First-principles data

r2SCAN meta-GGA run on tetragonal intermetallic Sc2IrPt (space group P4/mmm, No. 123) finished: quadrupole coupling size (Ir) = 202 MHz, highest NQR line (Ir) = 101 MHz, field gradient Vzz (Pt) = 1.27 ×10²¹ V/m², field gradient's asymmetry (Pt) = 0.00